the reaction AlI3* → AlI2* + I* on Al/Ni-terminated NiAl(110) precovered with 3.2 PF3 per nm² (0.94 nm² cell) was studied in harmonic transition-state theory on RPBE//rev-vdW-DF2 (remark: it may split as it lands; the saddle has no imaginary mode on a rigid slab; the layer rearranges into a higher form than its reference, and a lower one may exist; an earlier saddle may be higher; may be too fast, as any rise to the separated fragments isn't counted; the reactant is unbound in this method, so this means little), where its log10 of the forward rate constant in s⁻¹ (200 °C) equals 10.9, its log10 of the forward rate constant in s⁻¹ (300 °C) equals 11.1 and its log10 of the forward rate constant in s⁻¹ (400 °C) equals 11.2. the reaction Cu(iPr-amd)* → Cu* + iPr-amd* on Al-terminated θ-CuAl2(001) precovered with 0.5 iPr-amd per nm² (1.83 nm² cell, iPr-amd: N,N'-diisopropylacetamidinate) was studied in harmonic transition-state theory on optB88-vdW//rev-vdW-DF2 (remark: the same calculation in rev-vdW-DF2 missed its lab check on clean surfaces' barriers; the surface itself rearranges; the barrier may be far too high, as the top wasn't joined to the reactant; no saddle, as the path falls straight to the products; may be too fast, as any rise to the separated fragments isn't counted), where its log10 of the forward rate constant in s⁻¹ (200 °C) equals 8.5, its log10 of the forward rate constant in s⁻¹ (300 °C) equals 9.1, its log10 of the forward rate constant in s⁻¹ (400 °C) equals 9.5 and its log10 of the reaction probability per collision from the gas (300 °C, if the layer doesn't block it) equals 0.0. breakdown of Mo(C$_{6}$H$_{6}$)$_{2}$* into Mo(C$_{6}$H$_{6}$)* and C$_{6}$H$_{6}$* on an Mo(321) surface carrying a preadsorbed O layer of 10.8 atoms per nm² (supercell area of 1.67 nm²) was studied in harmonic transition-state theory on RPBE//rev-vdW-DF2 (remark: includes a transfer of charge that depends on the cell, and is probably overstated; an adsorbed state may be short-lived; it may split as it lands; the barrier may be far too high, as the top wasn't joined to the reactant; no saddle, as the path falls straight to the products; may be too fast, as any rise to the separated fragments isn't counted), where its log10 of the forward rate constant in s⁻¹ (200 °C) equals -23.1, its log10 of the forward rate constant in s⁻¹ (300 °C) equals -16.8 and its log10 of the forward rate constant in s⁻¹ (400 °C) equals -12.4. Within harmonic transition-state theory on rev-vdW-DF2, the reaction CH3CH(CH3)OH* → CH3CH(CH2)OH* + H* on Ru(0001) precovered with 2.9 CH2CHCH2 per nm² (1.02 nm² cell) (remark: this method missed its lab check on clean surfaces' barriers; may be too fast, as any rise to the separated fragments isn't counted) is found to have a log10 of the forward rate constant in s⁻¹ (200 °C) of 4.6, a log10 of the forward rate constant in s⁻¹ (300 °C) of 5.9 and a log10 of the forward rate constant in s⁻¹ (400 °C) of 6.8. Within harmonic transition-state theory on optB88-vdW//rev-vdW-DF2, the reaction HfF3* → HfF2* + F* on Hf/N-terminated HfN(100) (remark: the same calculation in rev-vdW-DF2 missed its lab check on barriers) is found to have a log10 of the forward rate constant in s⁻¹ (200 °C) of 1.7, a log10 of the forward rate constant in s⁻¹ (300 °C) of 3.6, a log10 of the forward rate constant in s⁻¹ (400 °C) of 4.8 and a log10 of the backward rate constant in s⁻¹ (300 °C, per site at unit coverages) of 5.4. Within harmonic transition-state theory on optB88-vdW//rev-vdW-DF2, the reaction Si2Cl6* → 2 SiCl3* on Co/Si-terminated CoSi(100) precovered with 0.6 iPr-dad per nm² (1.56 nm² cell, iPr-dad: 1,4-diisopropyl-1,4-diazabutadiene) (remark: the same calculation in rev-vdW-DF2 missed its lab check on clean surfaces' barriers; an adsorbed state may be short-lived; the saddle is mainly another motion than the bond's breaking; may be too fast, as any rise to the separated fragments isn't counted; further bonds break past the saddle) is found to have a log10 of the forward rate constant in s⁻¹ (200 °C) of 11.2, a log10 of the forward rate constant in s⁻¹ (300 °C) of 11.6 and a log10 of the forward rate constant in s⁻¹ (400 °C) of 11.8. the reaction Ir(CH2CHCHCH2)(Cp)* → Ir(cyclo[CCHCHCHCH])(CH2CHCHCH2)* + H* on Ir(100) was studied in harmonic transition-state theory on rev-vdW-DF2 (remark: this method missed its lab check on barriers), where its log10 of the forward rate constant in s⁻¹ (200 °C) equals 7.0, its log10 of the forward rate constant in s⁻¹ (300 °C) equals 8.1, its log10 of the forward rate constant in s⁻¹ (400 °C) equals 8.9 and its log10 of the reaction probability per collision from the gas (300 °C) equals 0.0. the reaction SiH2Cl2* → SiH2Cl* + Cl* on Si-terminated PtSi(011) (axes b < a < c) precovered with 6.3 Cl per nm² (supercell area of 1.58 nm²) was studied in harmonic transition-state theory on r2SCAN+rVV10//rev-vdW-DF2 (remark: the same calculation in rev-vdW-DF2 missed its lab check on clean surfaces' barriers; the surface itself rearranges; the barrier may be too high, as the path starts above the reactants' lowest state; the layer rearranges into a higher form than its reference, and a lower one may exist), where its log10 of the forward rate constant in s⁻¹ (200 °C) equals -13.1, its log10 of the forward rate constant in s⁻¹ (300 °C) equals -8.8 and its log10 of the forward rate constant in s⁻¹ (400 °C) equals -5.8. Within harmonic transition-state theory on optB88-vdW//rev-vdW-DF2, the reaction Al(Me-amd)(C2H5)2* → Al(Me-amd)(C2H5)* + C2H5* on Al/Cu-terminated η2-CuAl(001) (axes b < c < a) (Me-amd: N,N'-dimethylacetamidinate) (remark: the same calculation in rev-vdW-DF2 missed its lab check on barriers; no saddle was found on the path) is found to have a log10 of the forward rate constant in s⁻¹ (200 °C) of 9.6, a log10 of the forward rate constant in s⁻¹ (300 °C) of 10.6, a log10 of the forward rate constant in s⁻¹ (400 °C) of 11.2, a log10 of the backward rate constant in s⁻¹ (300 °C, per site at unit coverages) of 1.4 and a log10 of the reaction probability per collision from the gas (300 °C) of 0.0. CH$_{3}$CH$_{2}$I(ads) → C$_{2}$H$_{5}$(ads) + I(ads) on the Cu(111) surface was studied in harmonic transition-state theory on optB88-vdW//rev-vdW-DF2 (remark: the same calculation in rev-vdW-DF2 missed its lab check on barriers; a structure isn't fully relaxed), where its log10 of the forward rate constant in s⁻¹ (200 °C) equals 10.3, its log10 of the forward rate constant in s⁻¹ (300 °C) equals 10.9, its log10 of the forward rate constant in s⁻¹ (400 °C) equals 11.3, its log10 of the backward rate constant in s⁻¹ (300 °C, per site at unit coverages) equals 5.0 and its log10 of the reaction probability per collision from the gas (300 °C) equals -0.1. Within harmonic transition-state theory on r2SCAN+rVV10//rev-vdW-DF2, the reaction N2H4* → 2 NH2* on Rh(111) precovered with 9.9 CO per nm² (1.01 nm² cell) (remark: the same calculation in rev-vdW-DF2 missed its lab check on clean surfaces' barriers; the slab's lower magnetic state isn't used) is found to have a log10 of the forward rate constant in s⁻¹ (200 °C) of 0.1, a log10 of the forward rate constant in s⁻¹ (300 °C) of 2.5, a log10 of the forward rate constant in s⁻¹ (400 °C) of 4.2 and a log10 of the backward rate constant in s⁻¹ (300 °C, per site at unit coverages) of -0.5. Within harmonic transition-state theory on optB88-vdW//rev-vdW-DF2, Ta(NH$_{2}$)I$_{5}$(ads) → Ta(NH)I$_{5}$(ads) + H(ads) on ε-TaN(10$\bar{1}$1) (N termination) (remark: the same calculation in rev-vdW-DF2 missed its lab check on barriers; only an estimate, as no saddle converged) is found to have a log10 of the forward rate constant in s⁻¹ (200 °C) of 9.9, a log10 of the forward rate constant in s⁻¹ (300 °C) of 10.3 and a log10 of the forward rate constant in s⁻¹ (400 °C) of 10.6. Within harmonic transition-state theory on optB88-vdW//rev-vdW-DF2, the reaction Zr(cyclo[C(CH2)CHCHCHCH])(MeCp)* → Zr(MeCp)* + cyclo[C(CH2)CHCHCHCH]* on Si-terminated ZrSi2(021) (axes c < a < b) (remark: the same calculation in rev-vdW-DF2 missed its lab check on barriers; a lower path, on which other bonds change too, may exist; only an estimate, as no saddle converged) is found to have a log10 of the forward rate constant in s⁻¹ (200 °C) of -1.9, a log10 of the forward rate constant in s⁻¹ (300 °C) of 0.9, a log10 of the forward rate constant in s⁻¹ (400 °C) of 2.9 and a log10 of the backward rate constant in s⁻¹ (300 °C, per site at unit coverages) of -3.6. the cyclo[CH$_{2}$CH$_{2}$CH$_{2}$CH$_{2}$CH$_{2}$CH$_{2}$]* → cyclo[CH$_{2}$CH$_{2}$CH$_{2}$CH$_{2}$CH$_{2}$CH]* + H* step on tetragonal MoSi$_{2}$(110) (Mo/Si termination) was studied in harmonic transition-state theory on RPBE//rev-vdW-DF2 (remark: the reactant is unbound in this method, so this means little), where its log10 of the forward rate constant in s⁻¹ (200 °C) equals 1.5, its log10 of the forward rate constant in s⁻¹ (300 °C) equals 3.5 and its log10 of the forward rate constant in s⁻¹ (400 °C) equals 4.9. the reaction SiH$_{4}$* + I* -> SiH$_{3}$* + HI* on silicon-terminated Mo$_{3}$Si(110) precovered with 5.9 I/nm² (supercell area of 1.35 nm²) was studied in harmonic transition-state theory on RPBE//rev-vdW-DF2, where its log10 of the forward rate constant in s⁻¹ (200 °C, per site at unit coverages) equals -7.3, its log10 of the forward rate constant in s⁻¹ (300 °C, per site at unit coverages) equals -4.3 and its log10 of the forward rate constant in s⁻¹ (400 °C, per site at unit coverages) equals -2.2. the reaction Al(CH3)3* + ZrI4* → Al(CH3)3I* + ZrI3* on Al-terminated D023-ZrAl3(110) was studied in harmonic transition-state theory on rev-vdW-DF2 (remark: this method missed its lab check on barriers; close to its periodic image, so may depend on the cell's size; the path's real top is probably higher; only an estimate, as no saddle converged), where its log10 of the forward rate constant in s⁻¹ (200 °C, per site at unit coverages) equals -6.4, its log10 of the forward rate constant in s⁻¹ (300 °C, per site at unit coverages) equals -3.3 and its log10 of the forward rate constant in s⁻¹ (400 °C, per site at unit coverages) equals -1.1.